First-principles data

gaseous WSF3⁻, singlet, anion of: trifluorosulfidotungsten by ωB97X-D3(BJ) -> widest F–W–S angle 154 degrees